First-principles data

Crystal	Space group	Case	Functional	Remark	Result
As-site-doped GaAs (F-43m) with 3.4×10²⁰ Si atoms per cm³ (1.56% of that sublattice)	-	periodic array of neutral dopants, at the undoped r2SCAN lattice, no spin-orbit coupling	TASK on r²SCAN geometries	not checked against measurements	ε_v − ε_F 0.147 eV; E_C − E_F 1.662 eV
amorphous In-Zn oxide (In:Zn = 1:1)	-	O atom (neighbours Zn at 2.07 Å (which has 5 O), Zn at 2.09 Å (4 O), In at 2.12 Å (6 O), In at 2.18 Å (6 O)), defect-free, quenched sample 4, 1 eV broadening, energy scale calibrated to ZnO's measured peak	LAK with a full core hole on r²SCAN geometries	such values missed their lab check; a learned potential made the glass	leading-edge position of the O K-edge XAS at σ_abs = 0.25 Mb 531.57 eV; O K-edge XAS centroid (528–548 eV) 538.19 eV; position of the 1st of 4 absorption peaks at the O K edge 533.7 eV; photon energy of O K-edge absorption peak 2 of 4 534.9 eV; energy of the 3rd of 4 absorption maxima at the oxygen K edge 539.0 eV; X-ray absorption peak energy E_p (O K edge, 4th of 4 peaks) 542.0 eV
monoclinic ZrO2	P21/c, #14	substitutional Al on the Zr site, charge -1	r2SCAN	-	distance between Al and its nearest O neighbour 1.86 angstrom; Al–O stretching force constant for the nearest O atom 5.3 eV/Å²; 2nd shortest Al-O interatomic distance around Al 1.94 angstrom; k_stretch(Al–O) for the 2nd closest O atom to Al 2.1 eV/Å²; Al–O distance (3rd nearest O atom) 1.96 angstrom; spring constant for stretching between aluminum and the 3rd closest oxygen atom 0.6 eV/Å²
ferroelectric orthorhombic HfO2	-	interstitial P atom	G0W0@r²SCAN + r²SCAN relaxation energies	a lower state may be missing; the host's gap may be too narrow; not converged with the cell's size; not checked against measurements	transition level (−/+) above E_v 3.99 eV; transition level (3−/−) above E_v 4.50 eV
pseudomorphic Ru overlayer on Mo(100)	-	-	PBEsol	the same calculation in r2SCAN+rVV10 missed its lab check on wetting	energy change per atom on transferring metal from its unstrained bulk to monolayer 1 (negative when it wets) -0.39 eV; energy per atom to add ML 2, referenced to strain-free bulk metal 0.94 eV; energy per atom to add ML 3, referenced to strain-free bulk metal 0.55 eV; Δγ = (E_ML/sub − E_sub − N E_bulk)/A -0.63 J/m^2; E_b(1 ML) = (E_slab + N E_atom − E_ML/slab)/N 8.16 eV; burial energy per atom of the first monolayer, below the substrate's top layer 0.81 eV
aqueous-phase complex formation equilibrium [Fe(H2O)6]³⁺ + H3SiO4⁻ ⇄ [Fe(H3SiO4)(H2O)5]²⁺ + H2O	-	ligand, in any protonation state: silicate	LC-ωPBE-D3(BJ)/SMD//B3LYP-D4 with no outer waters	the same calculation in ωB97M-V/SMD missed its lab check; the method's mean absolute error on like measurements is 8.8 log units	binding constant expressed as log10 K at 25 °C 23.9
6-cation-layer free-standing (100) slab of C2/m θ-Al2O3	-	indexed on a 11.8 × 2.9 × 5.6 Å cell, 2×1 cell, with 1 × (O added as a peroxide) on each face per 33 Å² cell	one-shot HSE06 on r²SCAN+rVV10 orbitals and geometries	not checked against measurements; the k-mesh can miss a band edge	energy from the valence band maximum to the vacuum level (average of both surfaces) 8.18 eV; χ (mean of both faces) 1.80 eV; calculated electronic band gap (counting any surface states) 6.37 eV
the gas-phase reaction Ni(EtCp)2 → Ni(EtCp) + EtCp	-	-	ωB97M-V//PBE0-D3(BJ)	not checked against measurements	DH_298 (bond dissociation enthalpy) 336.5 kJ mol⁻¹; ΔG_rxn at 298 K and 1 bar 275 kJ mol⁻¹; ΔG_rxn at 500 K and 1 bar 232 kJ mol⁻¹; ΔG_rxn at 700 K and 1 bar 190 kJ mol⁻¹
H-terminated Si(111) (one H per top Si atom) with 1.7 H per nm² additionally adsorbed	-	removal of one surface atom as SiH(g), 1.15 nm² cell	RPBE//r²SCAN+rVV10	not checked against measurements; a rebuilt layer, which a real surface needn't reach; an upper bound	energy cost of removal at the easiest site found, with any ligands abstracted from the surface 6.11 eV
short-circuited Al(001)/BaTiO3(001)/Al(001) capacitor with a tetragonal P4mm film	-	16 cation planes thick, ending in TiO2 below and BaO above, fcc Al strained to fit the film, abrupt single-domain model, polarized away from the top interface	r²SCAN+rVV10	not checked against measurements; an electrode reconstructed; carriers spilled into the film in r2SCAN+rVV10, so barriers and fields reflect a pinned band edge, not the interface	out-of-plane E-field in the film (negative if depolarizing) 1.0 MV/cm
polar orthorhombic (Pca21) ZrO2 with Gd on 12.5% of the cation sites, Si on 6.25% of the cation sites and compensating vacancies on 3.12% of the O sites	-	stress-free, one quasi-random Zr26Gd4Si2O62 cell, single domain, axis 1 the long one and 3 along the polarization as counted from fluorite	PBEsol	not checked against measurements; the polar phase is strongly distorted	e31 1.67 C/m2; e32 -0.53 C/m2; e15 0.16 C/m2; e24 0.96 C/m2
zinc-blende SiC	-	substitutional Sn on the C site, neutral, 1e20 defects/cm³	HSE06 (partly with r²SCAN force constants) + T-matrix and Boltzmann transport	the same calculation in r2SCAN missed its lab check; may not be converged in the phonon mesh	κ_L reduction at room temperature 66 %; increase in inverse thermal conductivity at room temperature 3.6 m K/kW
Cl on O's site in a stack of amorphous Al2O3 between Mo(110) electrodes	-	9.0 Å from the electrode's outer plane at interface 2, in the amorphous Al2O3, at a site bonded to 3 Al, 8.9×10¹³ per cm²	LAK	one site in one model; the defect moves or rebonds away from this site; unstable Bader basins	number of electrons donated to the metal gate by the defect, Bader partitioning 0.25; net Bader charge of the Cl atom -0.85 e
P + Pd system (two neutral atoms in free space)	-	lowest electronic state found, classical scattering by the repulsive part of the potential, Pd striking P at rest, by laboratory energy	scalar-relativistic r²SCAN	not checked against measurements	−(1/N)(dE/dx)_n at E = 444 eV 558 eV Å²; −(1/N)(dE/dx)_n at E = 1331 eV 1070 eV Å²; −(1/N)(dE/dx)_n at E = 4436 eV 1840 eV Å²; −(1/N)(dE/dx)_n at E = 13307 eV 2670 eV Å²
initially bare TiN(100), then modified (N replaced by O: 8.4 per nm²)	-	recoil ejection of Ti from the surface, kick along the outward normal to the Ti atom, which has 2 Ti-N and 3 Ti-O bonds to the surface and lies 0.36 Å below the highest atom, 0.71 nm² cell at 0 K	PBEsol on r²SCAN geometries	not checked against measurements; the free atom's calculated spin isn't the real one's	single-point removal energy of neutral Ti with no geometry optimization 8.44 eV
non-crystalline In–Ga–Zn oxide with [In]:[Ga]:[Zn] = 4:2:3	-	O atom (bonded to 4 In; 3.35 Å from the defect) at an O vacancy (charge +2; the missing O was bonded to 2 In, 1 Ga and 1 Zn; nearest metals Zn at 2.0 Å, In at 2.3 Å, In at 2.4 Å, Ga at 2.5 Å and Ga at 2.7 Å)	r2SCAN	not checked against measurements; a learned potential made the glass; without the cell's charged background, about 0.2 eV higher per unit of positive charge; with the core hole its sign may differ	initial-state chemical shift of the O 1s binding energy from its mean in the defect-free film 0.29 eV; O 1s binding energy shift without final-state effects, relative to the same atom in the absence of the defect 0.15 eV
Σ27 (115)[1-10] symmetric tilt grain boundary in fcc Al	-	-	r²SCAN + Landauer transport	this method missed its lab check	RA product 0.288 fΩ m²; average probability of electron reflection 29.5 %; area-normalised Landauer conductance, G/A 1.025 ×10¹⁵ S/m²
amorphous In-Ga-Zn oxide (In:Ga:Zn = 5:1:3)	-	O atom (bonded to 3 In and 1 Ga at 1.85 to 2.40 Å), defect-free, quenched sample 1	LAK on r²SCAN geometries	such values missed their lab check; a learned potential made the glass	¹⁷O quadrupole coupling constant (C_Q) 2.44 MHz
gaseous AlClBr2	-	name: dibromochloroaluminium	binary-encounter-Bethe (BEB) theory on Hartree-Fock orbitals with an ωB97M-V threshold	not checked against measurements	total electron ionization (EI) cross-section maximum 13.0 Å²; electron energy at the ionization cross section maximum 64 eV
5-coordinate surface site on α-AlF3(01-12)	-	reaction Al* + 3 F* + 3 H(Me2amd)(g) → Al vacancy + Al(Me2amd)3(g) + 3 HF(g) (Me2amd = N,N'-dimethylacetamidinate) at a top Al atom (originally bonded to 5 F), 1.92 nm² cell	rev-vdW-DF2//r²SCAN+rVV10	r2SCAN+rVV10 missed its lab check on which materials etch	overall ΔE per removed atom 5.68 eV
the reaction cyclo[CH2CH2CH2CHCH]* → cyclo[CH2CH2CHCHCH]* + H* on Ru(0001)	-	-	r²SCAN+rVV10//rev-vdW-DF2	the same calculation in rev-vdW-DF2 missed its lab check	activation energy from the adsorbed reactant 0.23 eV; E_TS relative to the gas-phase reactant -1.62 eV
alpha-quartz SiO2	P3221	B on Si's site next to B on Si's site, charge -1, C1 symmetry, atom: the defect's B with the shorter distance to its nearest O, with 4 O as neighbours	r2SCAN	-	Einstein frequency along the stiffest axis (all other atoms fixed) 923 cm^-1; ν̃_E (intermediate-stiffness axis, all other atoms fixed) 836 cm^-1; lowest vibrational wavenumber from the single-atom partial Hessian (all other atoms frozen) 602 cm^-1
bare W(100)	-	one impact of a neutral 8 eV He atom, incident along the normal, on a line that passes 0.19 Å from W 1.5 Å below the top and 0.21 Å from W 4.7 Å below the top, slab at 0 K, at the moment of the greatest force on the projectile	r2SCAN	not checked against measurements; one trajectory, not a mean	system potential energy measured from that of the unperturbed target and the free projectile 7.35 eV
fluorinated bixbyite In2O3(111) with 3.4 F/nm²	-	reaction In* + 3 F* + 2 C2H6(g) → In vacancy + InF(C2H5)2(g) + 2 HF(g) at a top In atom (originally bonded to 3 O and 3 F), 1.78 nm² cell	RPBE//r²SCAN+rVV10	r2SCAN+rVV10 missed its lab check on which materials etch	overall ΔE per removed atom 5.36 eV
HfO2:(Gd,Ta) in the polar Pca2₁ phase, on 12.5% and 12.5% of cation sites respectively	-	stress-free, one quasi-random Hf24Gd4Ta4O64 cell, uniform polarization reversal with oxygen crossing the cation planes, through Pbcm	PBEsol	not checked against measurements	polarization switching barrier 142.1 meV per formula unit; energy of the polarization-reversed state with respect to the starting state, for a fixed dopant arrangement 0.5 meV per formula unit; switched charge density along c divided by two (P_s) 67.4 μC/cm2
gas-phase reaction MoO2Br2 + SiF(OH)(OSiH3)2 → MoO2(OSiF(OSiH3)2)Br + HBr	-	second reactant: a molecular model of a silanol beside a fluoride; surface modeled: silica	transition-state theory with Eckart tunneling on ωB97M-V//ωB97X-D3(BJ)	not checked against measurements	common logarithm of the limiting high-pressure reaction probability per collision at 100 °C -13.4; common logarithm of the limiting high-pressure reaction probability per collision at 200 °C -12.2; common logarithm of the limiting high-pressure reaction probability per collision at 300 °C -11.5; common logarithm of the limiting high-pressure reaction probability per collision at 400 °C -10.9
non-crystalline In–Ga–Zn oxide with [In]:[Ga]:[Zn] = 3:1:2	-	O atom (bonded to 2 In, 1 Ga and 1 Zn at 1.90 to 2.31 Å), defect-free, quenched sample 5	r²SCAN with semicore states	such values missed their lab check; a learned potential made the glass	¹⁷O quadrupole coupling constant (C_Q) -3.22 MHz
monoclinic Ga2O3	-	substitutional Cr on the Ga site, charge 0, spin 3/2, on the Ga site with 6 O at a mean 2.00 Å, about Cs symmetry	DD-PBE0 on HSE06 geometries	-	summed spin population Σρ(Cr) 2.86 electrons; summed spin population Σρ(Ga) 0.03 electrons; summed spin population Σρ(O) 0.11 electrons
MgO	Fm-3m, #225	in tension along [100], other stresses relaxed	r2SCAN	-	ρv² of the slowest elastic wave at 10% elongation 45.8 GPa
amorphous InGaZnO4 (cooled at 270 K/ps)	-	Ga atom (bonded to 4 O; 3.36 Å from the defect) at interstitial H (charge -1; as a hydroxyl; nearest metals Zn at 2.5 Å, In at 2.7 Å, Ga at 2.9 Å, In at 3.0 Å and In at 3.0 Å)	r2SCAN	such values missed their lab check; a learned potential made the glass; it may ionize in a larger cell; metals trap two of the electrons, and in HSE06 such forms are almost never as stable as charge +1; the sign means little, as η is near 1	⁷¹Ga QCC (C_Q) -11.7 MHz; EFG tensor asymmetry 0.93
Re segregant at the N-terminated Mo(110)/TiN(111) coincidence interface	-	one solute atom per 0.98 nm², matched at 14:13 surface cells, rotated by 0.8°, TiN strained by 0.2% and -2.7%	RPBE	not checked against measurements; an idealized interface, with no sites tried inside the TiN	segregation energy at the most stable site, relative to a substitutional site in bulk Mo (negative = favorable segregation) -0.22 eV
AlN	-	interstitial C atom, charge +4, C3v symmetry, local vibrational mode: the 2nd highest of 2, mostly of atoms other than the defect's C	PBEsol at r²SCAN's lattice	-	ω_harm 948 cm^-1